Calculated properties

1. Ru(cymene)(tmm) adsorbed on Ru(0001) precovered with 3.8 NH per nm², 1.59 nm² cell, cymene: p-cymene, tmm: trimethylenemethane: rev-vdW-DF2 (remark: this method missed its lab check on clean surfaces) Ead (negative = bound) -0.96 eV, ΔE_ads relative to the clean surface (positive = weaker adsorption) 0.83 eV
2. RuCp2 adsorbed on AlN(10-10), with one NH2 on each top Al and one H on each top N, coverage 1.08 per nm², intact: ωB97M-V//r2SCAN+rVV10 (remark: not checked against measurements) energy of adsorption, negative when adsorption is favorable -0.67 eV
3. HNMe2 adsorbed on graphite(0001), molecular adsorbate, areal density 0.77 nm⁻²: r2SCAN+rVV10 energy of adsorption, negative when adsorption is favorable -0.35 eV
4. AlI on Al-terminated D0₂₃-ZrAl3(110): r2SCAN+rVV10//rev-vdW-DF2 (remark: the same calculation in rev-vdW-DF2 missed its lab check) Ead (negative = bound) -2.48 eV, formation energy (reference species: Al(s), HI(g), H2(g)) -1.62 eV
5. PtF6 adsorbate on the Si-terminated (011) surface of PtSi (axis setting b < a < c) precovered with 5.7 I atoms per nm², A = 1.58 nm²: rev-vdW-DF2 (remark: this method missed its lab check on clean surfaces; the surface itself rearranges; includes a transfer of charge that depends on the cell, and is probably overstated; an adsorbed state may be short-lived; only a state on top of the layer, and a chemisorbed one may have been missed) Ead (negative = bound) -2.68 eV
6. AlH3(N(CH3)3) adsorbed on Al-terminated Ni2Al3(10-11): rev-vdW-DF2 (remark: this method missed its lab check) Ead (negative = bound) -2.08 eV, E_f (vs. Al(s), CH4(g), NH3(g), H2(g)) 0.53 eV
7. NO adsorbed on a bare Cu2O(111) slab, molecular adsorbate, areal density 0.81 nm⁻²: RPBE-D3//r2SCAN+rVV10 (remark: not checked against measurements; distant slab atoms move, so it may depend on the cell's size; the surface is metastable, as it has a lower form) energy of adsorption, negative when adsorption is favorable -1.09 eV
8. AlCl3(ads) on Al3Ti(110) with Al termination and a precoverage of 17.1 Al/nm², A = 1.4 nm²: RPBE//rev-vdW-DF2 (remark: the same calculation in rev-vdW-DF2 missed its lab check on clean surfaces; the surface itself rearranges) Ead (negative = bound) -0.49 eV, ΔE_ads relative to the clean surface (positive = weaker adsorption) 0.72 eV
9. HF adsorbed on Si-terminated tetragonal WSi2(112) precovered with 12.1 F per nm², 1.24 nm² cell: r2SCAN+rVV10//rev-vdW-DF2 (remark: the same calculation in rev-vdW-DF2 missed its lab check on clean surfaces; the surface itself rearranges; an adsorbed state may be short-lived; the layer has a lower arrangement that the search missed; the search may have missed a lower arrangement of the layer; may include a further rebuilding of the surface) Ead (negative = bound) -0.43 eV, ΔE_ads relative to the clean surface (positive = weaker adsorption) -0.12 eV
10. adsorbed C2H4 on the silicon-terminated (210) surface of HfSi (indexed with b < c < a): RPBE//rev-vdW-DF2 (remark: the same calculation in rev-vdW-DF2 missed its lab check) Ead (negative = bound) -0.27 eV, formation energy referenced to gas-phase CH4 and H2 2.16 eV
11. AlH3(N(CH3)3) adsorbed on Al/Ni-terminated NiAl(110) precovered with 3.2 PF3 per nm², 0.94 nm² cell: optB88-vdW//rev-vdW-DF2 (remark: the same calculation in rev-vdW-DF2 missed its lab check on clean surfaces) Ead (negative = bound) -2.05 eV, ΔE_ads relative to the clean surface (positive = weaker adsorption) -0.22 eV
12. SiH3N(CH3)2 adsorbed on a CoSi(100) surface terminated by cobalt and silicon and already carrying 1.9 cyclopentadienyl ligands per square nanometer, A = 1.56 nm²: optB88-vdW//rev-vdW-DF2 (remark: the same calculation in rev-vdW-DF2 missed its lab check on clean surfaces; it may split as it lands) Ead (negative = bound) -1.83 eV
13. ZnEt2 adsorbed on bare tetragonal SrTiO3(001), TiO2-ended, molecular adsorbate, areal density 0.83 nm⁻²: RPBE-D3//r2SCAN+rVV10 (remark: not checked against measurements; the real surface's reconstruction is left out; at best metastable, as a reacted form is lower in r2SCAN+rVV10) energy of adsorption, negative when adsorption is favorable -1.17 eV
14. RuO4 on fluorinated rutile TiO2(110) (5.2 terminal F and 5.2 bridging F per nm²), molecular adsorbate, areal density 0.87 nm⁻²: RPBE-D3//r2SCAN+rVV10 (remark: not checked against measurements; depends on the slab's thickness; the surface is metastable, as it has a lower form) energy of adsorption, negative when adsorption is favorable -0.34 eV
15. MgCp2 adsorbed on aminated monoclinic HfO2(001), with 3.8 bridging NH2 and 3.8 bridging OH per nm², coverage 0.95 per nm², intact: r2SCAN+rVV10 (remark: not checked against measurements; partly dissociated, with a bond stretched by over 18%; the surface is metastable, as it has a lower form) energy of adsorption, negative when adsorption is favorable -1.04 eV
16. Sc(N(CH3)2)3 adsorbed on Al/Sc-terminated Al3Sc(111) precovered with 15.3 Al per nm², A = 2.03 nm²: RPBE//rev-vdW-DF2 (remark: the same calculation in rev-vdW-DF2 missed its lab check on clean surfaces; the surface itself rearranges; an adsorbed state may be short-lived) Ead (negative = bound) -2.49 eV, ΔE_ads relative to the clean surface (positive = weaker adsorption) -1.74 eV